Calculated properties

* CuInP2S6-type monolayer of CuBiP2Se6 in its polar form, the polar form is taken with its dipole pointing up, doped by two symmetric gates, carriers at 300 K, atoms held fixed, steps are vacuum above minus below, each extrapolated to the plane midway between the outermost atoms: r²SCAN+rVV10 (remark: not checked against measurements) electrostatic potential step with 10×10¹³ holes per cm² 305.2 mV, electrostatic potential step with 3×10¹³ holes per cm² 299.4 mV, electrostatic potential step with 1×10¹³ holes per cm² 293.8 mV, electrostatic potential step with no carriers 289.7 mV, electrostatic potential step with 1×10¹³ electrons per cm² 279.5 mV, electrostatic potential step with 3×10¹³ electrons per cm² 270.4 mV